Simulation summary

Compound  System  Method  Remark  Result
Sb-doped Zn2SnO4 (P4122) with 6.25% of the Sn sites substituted (7.7×10²⁰ cm⁻³)  periodic dopants in the neutral charge state, lattice vectors of the r2SCAN-relaxed undoped host  DFT (r2SCAN)  not checked against measurements  change from spin-orbit coupling in the Fermi level's depth in the band (undoped host with as many electrons in rigid bands) 0.000 eV
rutile GeO2:Cl (P42/mnm) with Cl_O on 3.12% of O sites, 2.2×10²¹ cm⁻³  periodic dopants in the neutral charge state, lattice vectors of the r2SCAN-relaxed undoped host  DFT (r2SCAN)  not checked against measurements  change from spin-orbit coupling in the Fermi level's depth in the band (undoped host with as many electrons in rigid bands) 0.000 eV
P-4m2 GaAlAs2 doped with 1.4×10²¹ cm⁻³ Be (12.5% of the Ga sites)  ordered-alloy model, periodic arrangement of neutral dopant atoms, cell size and shape as in the undoped r2SCAN bulk  DFT (r2SCAN)  not checked against measurements  change from spin-orbit coupling in the Fermi level's depth in the band (undoped host with as many holes in rigid bands) 0.094 eV
I-doped ZnSe (F-43m, 3.4×10²⁰ cm⁻³, 1.56% of Se sites substituted)  periodic dopants in the neutral charge state, lattice vectors of the r2SCAN-relaxed undoped host  DFT (r2SCAN)  not checked against measurements  change from spin-orbit coupling in the Fermi level's depth in the band (undoped host with as many electrons in rigid bands) 0.003 eV
heavily Bi-doped Si3Ge (P-4m2) with 1.04% substitution on the Si sublattice (3.8×10²⁰ cm⁻³)  ordered alloy, charge-neutral dopants repeated periodically, Si_2Ge_2-coordinated site, cell at the pristine-host r2SCAN lattice, site symmetry mm2 (C2v)  DFT (r2SCAN)  not checked against measurements; another form is close in energy, and other methods may prefer it  change from spin-orbit coupling in the Fermi level's depth in the band (undoped host with as many electrons in rigid bands) -0.001 eV
Si-doped AlAs (F-43m, 3.4×10²⁰ cm⁻³, 1.56% of Al sites substituted)  periodic dopants in the neutral charge state, lattice vectors of the r2SCAN-relaxed undoped host  DFT (r2SCAN)  not checked against measurements  change from spin-orbit coupling in the Fermi level's depth in the band (undoped host with as many electrons in rigid bands) 0.000 eV
Cl-doped ZnSe (F-43m, 3.4×10²⁰ cm⁻³, 1.56% of Se sites substituted)  periodic dopants in the neutral charge state, lattice vectors of the r2SCAN-relaxed undoped host  DFT (r2SCAN)  not checked against measurements  change from spin-orbit coupling in the Fermi level's depth in the band (undoped host with as many electrons in rigid bands) 0.003 eV
Li-doped ZnTe (F-43m, 5.6×10²⁰ cm⁻³, 3.12% of Zn sites substituted)  periodic doping with neutral atoms, cell held at the pristine r2SCAN+rVV10 size and shape  DFT (r2SCAN)  not checked against measurements  change from spin-orbit coupling in the Fermi level's depth in the band (undoped host with as many holes in rigid bands) 0.132 eV
Al-doped CdTe (F-43m, 2.3×10²⁰ cm⁻³, 1.56% of Cd sites substituted)  periodic doping with neutral atoms, cell held at the pristine r2SCAN+rVV10 size and shape  DFT (r2SCAN)  not checked against measurements  change from spin-orbit coupling in the Fermi level's depth in the band (undoped host with as many electrons in rigid bands) 0.012 eV
heavily Se-doped GaAlAs2 (P-4m2) with 1.56% substitution on the As sublattice (3.4×10²⁰ cm⁻³)  ordered-alloy model, periodic arrangement of neutral dopant atoms, cell size and shape as in the undoped r2SCAN bulk  DFT (r2SCAN)  not checked against measurements  change from spin-orbit coupling in the Fermi level's depth in the band (undoped host with as many electrons in rigid bands) -0.001 eV